monoclinic NbW2Se2S3Cl (Pm)
functional: HSE06+D3
cell volume per atom: 18 A^3/atom

orthorhombic BaNb2O4 (Pbcm)
functional: r2SCAN, harmonic
lowest Γ-point optical phonon frequency (r2SCAN, negative if imaginary): 33 cm⁻¹
highest Γ-point phonon frequency without LO-TO splitting (r2SCAN): 682 cm⁻¹
minimum r2SCAN phonon frequency at cell-doubling zone-boundary points (negative if imaginary): 20 cm⁻¹
r2SCAN imaginary soft-mode frequency (most negative value, 0 if none): 0 cm⁻¹
maximum phonon wavenumber at the r2SCAN level: 682 cm⁻¹
first moment of the normalized r2SCAN phonon density of states: 352 cm⁻¹

BaRh8Ga6Bi2 (P4/mmm)
functional: r2SCAN
modulus of elasticity in shear: 49 GPa
Young's modulus of elasticity: 128 GPa

monoclinic PtRuP8F24(11-1) (C2)
functional: r2SCAN+rVV10
remark: perhaps lowered by a distortion
γ_surf: 0.1 J/m2

monoclinic Cs4NaSnWO3F9 (Pm)
functional: r2SCAN
modulus of elasticity in shear: 11 GPa
Young's modulus of elasticity: 29 GPa

triclinic Na4Mn11O24 (P1)
functional: r2SCAN+U
enthalpy of formation: -1.9 eV per atom

monoclinic BeV2O4(12-1) (P2_1/c)
functional: r2SCAN+U
remark: may be polar
γ_surf: 1.8 J/m2

AlWO4 (C2/m)
functional: r2SCAN+U
mass per unit volume: 7.67 g/cm^3
formation energy ΔEcp relative to the most competing phases: -18 meV per atom
expt.: density 7.69 g/cm³ (single crystal)

rock-salt MgS (Fm-3m)
functional: r2SCAN
enthalpy of formation: -1.7 eV per atom
expt.: formation enthalpy -346 kJ/mol (298.15 K)

monoclinic Ag16Cd7Mn2Sn7Te24S6I2 (Cm)
functional: r2SCAN+rVV10
enthalpy of formation: -0.3 eV per atom

Hg2SO3F4 (P21/c), (100) surface
functional: HSE06, as a correction to r2SCAN+rVV10
ionization energy of the lowest-energy surface (HSE06): 9.29 eV
E_vac − EC (HSE06): 6.14 eV

triclinic Tl9GaTi3O12 (P1)
functional: r2SCAN
cell volume per atom: 20 A^3/atom

Pt31GeS32 (Cm)
functional: r2SCANh
calculated band gap in the presence of spin-orbit coupling: 0.80 eV
mass per unit volume: 9.93 g/cm^3
formation energy ΔEcp relative to the most competing phases: 56 meV per atom

tetragonal La2O3(112) (P-4m2)
functional: r2SCAN
IP: 4.0 eV

monoclinic Zn4Fe2O7 (P2_1/m)
functional: r2SCAN+U
cell volume per atom: 20 A^3/atom

tetragonal Li2CuAsS4 (I-4)
functional: r2SCAN
total magnetic moment per atom: 0.0 μB/atom